MACE-MPA-0 (machine-learned potential) gives ordered In₀.₈Al₀.₂P₀.₄Sb₀.₆ (No. 44) ((001) biaxial strain, ε = -1%) an energy relative to the unstrained cell of 1.096 meV/atom and a mean in-plane stress, positive in tension of -0.578 GPa. GFN1-xTB (tight binding) gives Sn4SiGe3 (P3m1) (-1.5% biaxial strain in the (0001) plane) an energy relative to the unstrained cell of 3.834 meV/atom and a mean in-plane stress, positive in tension of -1.452 GPa.